Simulation summary

1. triclinic BaAg2SnSe3Te [P1], -3% equibiaxial strain in (001), other strain components zero: SevenNet-0 (machine-learned potential) strain energy per atom 8.717 meV per atom, mean in-plane stress (negative in compression) -1.637 GPa
2. rhombohedral TaWMoN3 [R3], uniaxial [0001] strain of +1.5%: MACE-MPA-0 (machine-learned potential) strain energy per atom 4.771 meV per atom, stress along the uniaxial loading direction (positive for tension) 9.866 GPa
3. tetragonal Fe5Si7 [I4mm], -3% (001) biaxial strain: r²SCAN (remark: doubtful) strain energy per atom 29.35 meV per atom, mean in-plane stress (negative in compression) -12.07 GPa
4. monoclinic Mn2Fe3Co2 [Cm], under +1.8% shear between [010] and [001]: PET-OMat-S (machine-learned potential) strain energy per atom 0.815 meV per atom, shear stress τ 1.297 GPa
5. monoclinic Pt2AgAuGa4 [Pm], +2% equibiaxial strain in (010), other strain components zero: PBEsol (remark: doubtful) strain energy per atom 11.39 meV per atom
6. MnNi2As [P4/mmm], -2.4% biaxial strain in the (001) plane, other dimensions held: PET-OMat-S (machine-learned potential) strain energy per atom 9.289 meV per atom, mean in-plane stress (negative in compression) -5.103 GPa
7. monoclinic ordered As2Te1.5S1.5 [Cm], +1.2% (001) biaxial strain: MACE-MPA-0+D3(BJ) (machine-learned potential) strain energy per atom 1.133 meV per atom, mean in-plane stress (negative in compression) 0.586 GPa
8. monoclinic TaW7 [C2/m], uniaxial [100] strain of -0.8%: GFN1-xTB (tight binding) strain energy per atom 1.835 meV per atom, stress along the uniaxial loading direction (positive for tension) -4.449 GPa